The ligand transfer F* + Ga(NMe2)3 → NMe2* + GaF(NMe2)2, which hands NMe2 to a top Si atom (originally bonded to 3 O and 1 F) on amorphous SiO2 with 4.1 F/nm² (cell area 1.45 nm²) was studied in r2SCAN+rVV10 (remark: one patch of a glass that a learned potential made; the surface is metastable, as it has a lower form), where its zero-point correction to the adsorption energy before reaction equals 0.04 eV.